Computed values

- monoclinic SrCa5O6 (C2/m, No. 12), Sr vacancy defect: HSE06 (-/2-) charge transition level above the VBM 0.86 eV, (-/2-) charge transition level below the CBM 4.34 eV
- hexagonal V3AsTe3(10-10) slab (P6_3/m, No. 176), outermost layer Te, subsurface V: r2SCAN work function φ 5.2 eV
- Rb2ThF6 (P-62m), Th on Rb's site: r²SCAN with HSE06 band edges (3+/2+) charge transition level above the VBM 7.23 eV, (3+/2+) charge transition level below the CBM 1.50 eV, (0/-) charge transition level above the VBM 8.23 eV, (0/-) charge transition level below the CBM 0.49 eV
- 4H-SiC, O-for-C substitution next to a B-for-Si substitution: HSE06 (+/0) charge transition level above the VBM 2.87 eV, (+/0) charge transition level below the CBM 0.27 eV
- Hf2TiN2 (C2/m): r2SCAN formation energy -1.6 eV/atom
- corundum (Al2O3), Ti-for-Al substitution next to a Ga-for-Al substitution: HSE06 Eb (positive means attraction) for Fermi level at the valence band maximum -0.12 eV, Eb (positive means attraction) for Fermi level in the middle of the gap 0.05 eV, Eb (positive means attraction) for neutral pair from neutral constituents 0.04 eV
- triclinic Pd3(AsO4)2(001) slab (P-1, No. 2), outermost layer O, subsurface PdO, from the bulk band edges: r2SCAN valence band maximum below the vacuum level 5.8 eV
- triclinic Na2MnP2O7 (P-1, No. 2): r²SCAN+U mean atomic volume 12 A^3/atom
- orthorhombic Bi2SiO5(100) slab (Cmc2_1, No. 36), outermost layer half a plane of O, subsurface Bi, from the bulk band edges: r2SCAN valence band maximum below the vacuum level 4.0 eV
- β-Sr2CrO4(100) slab, outermost layer O, subsurface Sr (out of SrO) and SrO, from the bulk band edges: HSE06 valence band maximum below the vacuum level 4.3 eV
- bixbyite In2O3 (Ia-3, No. 206), H interstitial next to a Si-for-In substitution: PBE0 Eb (positive means attraction) for Si_In (q = +1) + H_i (q = +1) ⇌ (Si_In-H_i) (q = +2) 0.31 eV
- orthorhombic Cd4Te3S(110) slab (Pmn2_1, No. 31), outermost layer CdS, subsurface CdTe, from the bulk band edges: r²SCAN+rVV10 electron affinity (EA) 4.4 eV